First-principles data

Li2Zr2IrPtAlSn in R3m by HSEsol => net magnetic moment 0.00 μB/atom
MnMoN in Pmn21 by r²SCAN => net magnetic moment 0.00 μB/atom
Fr2RbScF6 in Fm-3m by r²SCAN => net magnetic moment 0.00 μB/atom
CsSrFe3O6 in Pca21 by r²SCAN+U => net magnetic moment 0.00 μB/atom
BiCrBPTe6 in R-3 by r²SCAN+rVV10 => net magnetic moment 0.30 μB/atom
Ca2Fe2TaN5 in P1 by r²SCAN => net magnetic moment 0.00 μB/atom
Sr3IrO5 in C2/c by r²SCAN => net magnetic moment 0.00 μB/atom
TiSbO2 in Pmc21 by r²SCAN+U+rVV10 => net magnetic moment 0.00 μB/atom
Sr3HfO5 in Pnma by r²SCAN => net magnetic moment 0.00 μB/atom
BaFe2GeSe6 in P32 by r²SCAN => net magnetic moment 0.00 μB/atom
NiSi in P6/mmm by r²SCAN (remark: the magnetic order is undecided) => net magnetic moment 0.06 μB/atom
SnSF2 in P4/nmm by r²SCAN => net magnetic moment 0.00 μB/atom
LiSi3N4 in Cm by r²SCAN => net magnetic moment 0.00 μB/atom
NiSnTe3 in R-3 by r²SCAN+rVV10 => net magnetic moment 0.00 μB/atom
MnCo2B2 in P-3m1 by r²SCAN => net magnetic moment 1.09 μB/atom
Na4PbO4 in Cmcm by r²SCAN => net magnetic moment 0.00 μB/atom
Mo2Ga2C in P63/mmc by r²SCAN => net magnetic moment 0.00 μB/atom
Ti10In9Ge10 in P21 by r²SCAN => net magnetic moment 0.00 μB/atom
GaGeBi2 in P3m1 by r²SCAN+rVV10 => net magnetic moment 0.00 μB/atom
CrNb6O4 in I4mm by r²SCAN => net magnetic moment 0.00 μB/atom
MnRu2Ga2Ge in P4mm by r²SCAN => net magnetic moment 0.00 μB/atom
PdB in P63/mmc by r²SCAN => net magnetic moment 0.00 μB/atom
Hf2B in Pmn21 by r²SCAN => net magnetic moment 0.00 μB/atom
YMo4N5 in Pmc21 by r²SCAN => net magnetic moment 0.00 μB/atom
KSr5Ru3Ta2O18 in R3 by r²SCAN => net magnetic moment 0.00 μB/atom
Sr2MnOS3 in P2 by r²SCAN => net magnetic moment 0.00 μB/atom
V2CoH6 in I4/mmm by r²SCAN => net magnetic moment 0.00 μB/atom
ZnNbN in Pmm2 by r²SCAN => net magnetic moment 0.00 μB/atom
Sr3ScInSb4 in P-4m2 by r²SCAN (remark: the magnetic order is undecided) => net magnetic moment 0.00 μB/atom
LuVBi2 in P-3m1 by r²SCAN+rVV10 (remark: the magnetic order is undecided) => net magnetic moment 0.00 μB/atom
Mg4BAsSe4 in P4/mmm by r²SCAN+rVV10 => net magnetic moment 0.00 μB/atom
CuMn4GaSe8 in F-43m by r²SCAN => net magnetic moment 1.14 μB/atom